a collision-limit estimate on PBE0-D3(BJ) predicts that the gas-phase reaction Sn(OH) → Sn + OH (remark: not checked against measurements; spin-orbit coupling is treated only roughly) has a common logarithm of an upper bound on the high-pressure-limit rate constant in s⁻¹ at 200 °C of -22.5, a common logarithm of an upper bound on the high-pressure-limit rate constant in s⁻¹ at 300 °C of -16.0 and a common logarithm of an upper bound on the high-pressure-limit rate constant in s⁻¹ at 400 °C of -11.4. ωB97M-V//ωB97X-D3(BJ) predicts that gaseous GeMe2(SiMe3) (name: dimethyl(trimethylsilyl)germanium) (remark: not checked against measurements) has an IP_ad of 5.98 eV. DFT-HSE06 predicts that a water molecule taken up intact or as two OH groups by amorphous InGaZnO4 formed by cooling at 3 kelvin per picosecond (at a site beside a void where it rests at charge 0 as two hydroxyls, with O bonded to Zn at 2.17 Å, In at 2.21 Å, Ga at 2.31 Å, and O bonded to Ga at 1.99 Å, In at 2.15 Å) (remark: a learned potential made the glass; not checked against measurements, and a related check on crystals missed; one site in one model) has a ΔE(molecule → 2 OH) of -0.32 eV. r2SCAN+rVV10 gives (ethylcyclopentadienyl)(pyrrolyl)ruthenium adsorbed on a full inhibitor layer of butanethiol (bound by BuSH → C4H9S* + ½ H2; 5.7 per nm²) on clean Ru(0001) surface (1.57 nm² supercell) a shortest H···H distance between the molecule and an inhibitor of 2.17 Å, a z(Ru, precursor) − z(top heavy atom, undisturbed layer) of 3.4 Å and a sum of the Bader net atomic charges over the adsorbed molecule of 0.01 e. HSE06 on r2SCAN geometries gives an O atom (bonded to 3 In; 2.95 Å from the defect) at an O vacancy (charge +2; the missing O was bonded to 2 In and 1 Ga; nearest metals In at 2.1 Å, Ga at 2.4 Å, In at 2.8 Å, In at 3.1 Å and In at 3.5 Å) in amorphous In-Ga-O with In:Ga = 3:1 (remark: such values missed their lab check; a learned potential made the glass; includes a lasting rearrangement of the glass) a ¹⁷O C_Q of 6.37 MHz. RPBE on r2SCAN geometries predicts that Mo migration by the vacancy mechanism in Cu (space group Fm-3m) (on Cu's site, paired with a vacancy of Cu) (remark: not checked against measurements) has a 3D migration barrier of 0.89 eV, a highest transition-state energy among the impurity hops, referenced to the ground-state impurity–vacancy complex of 0.89 eV and a solute–vacancy binding enthalpy at 0 K (positive when the pair is bound) of 0.03 eV. r2SCAN+rVV10 predicts that vacancy-compensated Al-doped Pca2₁ ZrO2, Al on 6.25% of cation sites and vacancies on 1.56% of O sites ((001) layer under equibiaxial strain of 0%, one Zr30Al2O63 special quasi-random cell, domain-wall-free polarization reversal through the tetragonal phase) (remark: not checked against measurements; the reversed state isn't stable) has an energy barrier to attain the tetragonal phase of 12.1 meV per formula unit. RPA@r2SCAN on r2SCAN+rVV10 geometries gives wz-AlN (uniform switching path through layered-hexagonal, (0001) film, ε_biax = +3%) (remark: not checked against measurements) a ferroelectric switching barrier of 219.0 meV per formula unit. rev-vdW-DF2//r2SCAN+rVV10 gives the reaction Ge (second layer) + Si (top layer) → Ge (top layer) + Si (second layer) (direct exchange between the top two layers; the two bonded atoms swap places directly, with no adatom or vacancy to help) on clean Si(001)-2×1, strained by −3.0% in its plane (2.22 nm² cell) (remark: not checked against measurements; a bare dimer is flat rather than buckled in some state) a reaction energy of -0.41 eV. detailed balance with unit sticking on RPBE//rev-vdW-DF2 predicts that NO on the (111) surface of rhodium (remark: the same calculation in rev-vdW-DF2 missed its lab check on binding energies) has a base-10 logarithm of the desorption rate constant in s⁻¹ at 200 °C of -4.0, a base-10 logarithm of the desorption rate constant in s⁻¹ at 300 °C of -0.4 and a base-10 logarithm of the desorption rate constant in s⁻¹ at 400 °C of 2.1. HSE06 on r2SCAN geometries gives an H atom (of a hydroxyl; nearest O at 0.964 and 2.61 Å; its O has Zn at 1.92 Å (which has 4 O), Zn at 1.99 Å (5 O)) at interstitial H (charge +1; as a hydroxyl; nearest metals Zn at 2.4 Å, Zn at 2.5 Å, Zn at 2.7 Å, Ga at 3.1 Å and Ga at 3.1 Å) in a-InGaZnO (In:Ga:Zn = 1:2:1) (remark: such values missed their lab check, which had only other elements; a learned potential made the glass) a C_Q (e²qQ/h) of ²H of 0.311 MHz and an electric-field-gradient (EFG) asymmetry η of 0.07. RPBE//rev-vdW-DF2 gives the decomposition of SiI3OH* into SiI2OH* and I* over the Mo/Si-terminated (110) facet of MoSi2 in its tetragonal phase (remark: the barrier may be too low, as DFT didn't follow the whole path) an energy barrier for the surface reaction from the adsorbed initial state of 0.13 eV and an apparent activation barrier, referenced to the gas-phase reactant of -1.20 eV. HSE06-D3(BJ)//r2SCAN+rVV10 gives the reaction O-H* + Mo(NtBu)2(NMe2)2 → O-Mo(NtBu)2(NMe2)* + HNMe2 (first ligand exchange) on hydroxylated α-Al2O3(0001), with 15.3 bridging OH per nm² (1.37 nm² cell) (remark: not checked against measurements) an E_ads of the unreacted molecule (negative = bound) of -1.17 eV. rev-vdW-DF2 on r2SCAN+rVV10 geometries predicts that the reaction Al-O + H2O → Al-OH + H-O of one molecule with one Al-O bond in MgAl2O4 with an amorphous structure (attack on Al bonded to 4 O, cleaving one typical 1.78 Å bond to O that links 3 Al, at 112° and 117° to that bond) (remark: the same calculation in r2SCAN+rVV10 missed its lab check on reaction energies; a learned potential made the glass; other bonds change too; the search is unsure in glasses with a metal; the attacked bond doesn't fully break) has a product-state energy with the free molecule plus empty glass as the zero of energy (negative = more stable) of 0.98 eV. r2SCAN + SOC + Boltzmann transport with a constant relaxation time predicts that BaGe (space group Cmcm) (r2SCAN structure, axes c < a < b) (remark: the same calculation in r2SCAN missed its lab check on Hall coefficients for a constant mean free path; the mean Hall coefficient's sign depends on the scattering that is assumed; so anisotropic that a polycrystal's value can lie far from the mean) has a low-field ordinary Hall constant at 295 K for a field applied along the a direction (positive if hole-like) of 4.04 ×10⁻¹⁰ m³/C, a 295 K ordinary Hall coeff. (low field, B along b, − for electrons, + for holes) of 36.4 ×10⁻¹⁰ m³/C, a weak-field ordinary Hall constant at 295 K for a c-axis field (positive if hole-like) of -25.0 ×10⁻¹⁰ m³/C and an ordinary Hall coefficient R_0 in the weak-field limit at 295 K, averaged over directions (negative for electron-like carriers) of 5.17 ×10⁻¹⁰ m³/C. DD-PBE0 on HSE06 geometries predicts that Cu on Hf's site in HfZrO4 (space group Pc) (polar orthorhombic phase, Hf and Zr in alternate (001) planes, charge +2, spin 3/2, about C1 symmetry, nucleus: Zr with 7 O at 2.02 to 2.27 Å, 4.8 Å from the atom with the most spin) (remark: a lower, rearranged state exists) has a spin density integrated over the atom's Voronoi cell of -0.016 electrons. r2SCAN on PBEsol geometries gives anti-site disordering in orthorhombic PdSi (palladium monosilicide) (space group Pnma, #62) (long-range order parameter S = 0.75, with 1 fully ordered and 0 fully disordered) (remark: a cell changed shape, which a film might not allow) an approximate percentage of the projected density of states at E_F on Si atoms of 26 % and an approximate percentage of the projected density of states at E_F on Pd atoms of 74 %. B2GP-PLYP-D3(BJ)//ωB97X-D3(BJ) gives the gas-phase dissociation Sn(OAc)2 → Sn(OAc) + OAc (remark: not checked against measurements) a BDE at 0 K of 4.18 eV. harmonic transition-state theory on RPBE//rev-vdW-DF2 predicts that the loss of one H atom from adsorbed CH3CHCH2 to the Mo(111) surface, leaving CH2CHCH2* and H* has a log10 of the forward rate constant in s⁻¹ at 200 °C of 10.4, a log10 of the forward rate constant in s⁻¹ at 300 °C of 10.9, a log10 of the forward rate constant in s⁻¹ at 400 °C of 11.2, a log10 of the reverse reaction rate per site in s⁻¹ at unit coverages and 300 °C of 7.2 and a log10 of the fraction of gas-phase collisions with the surface that lead to reaction at 300 °C of -1.9. r2SCAN + T-matrix and Boltzmann transport predicts that a Be dopant on a Ga site in β-gallium oxide (space group C2/m, #12) (q = -1 defects at 1x10^20 cm^-3 on fourfold (tetrahedral) Ga sites, ignoring scattering from mobile carriers) (remark: this method missed its lab check on dopants that give free carriers; the change in the bonds probably reaches beyond the atoms calculated; the longest shear waves are probably too slow) has an average phonon-defect scattering rate at 1 THz due to the mass difference only of 0.057 ns⁻¹. r2SCAN-D4/SMD//B3LYP-D4 with 12 explicit outer waters predicts that the aqueous acid–base equilibrium [Co(OH)2(H2O)4] ⇌ [Co(OH)3(H2O)2]⁻ + H⁺ + H2O (remark: the same calculation in ωB97M-V/SMD missed its lab check; the method's mean absolute error on like measurements is 2.6 log units) has a pKa value at 25 °C of 8.3. DFT-r2SCAN gives Al at a substitutional site neighboring B at a substitutional site in cubic diamond (carbon) (most stable geometry for each charge state) a lowest principal elastic dipole moment at charge 0 (positive sign: defect expands the lattice) of 18.9 eV, a middle principal value of the elastic dipole tensor P_ij at q = 0 (positive = expands the crystal) of 36.9 eV and a maximum eigenvalue of the elastic dipole tensor P_ij for q = 0 (positive = expansive) of 36.9 eV. harmonic transition-state theory on optB88-vdW//rev-vdW-DF2 gives the reaction Ni(cyclo[CCHCHCHCH])(Cp)* → Ni(Cp)* + cyclo[CCHCHCHCH]* on Al/Ni-terminated NiAl(110) (remark: the same calculation in rev-vdW-DF2 missed its lab check on barriers; the saddle has no imaginary mode on a rigid slab) a log10 of the forward rate constant in s⁻¹ at 200 °C of 8.7, a log10 of the forward rate constant in s⁻¹ at 300 °C of 9.4, a log10 of the forward rate constant in s⁻¹ at 400 °C of 9.8 and a log10 of the reverse reaction rate per site in s⁻¹ at unit coverages and 300 °C of 7.5. r2SCAN with HSE06 band edges predicts that a vanadium dopant on a Zr site in rhombohedral Pb2ZrTiO6 (PZT 50/50) (space group R3m, #160) (remark: such peaks were too low in GaN; this method missed its lab check on levels) has a peak emission energy E_em for hole capture at charge 0 (if radiative) of 1.18 eV.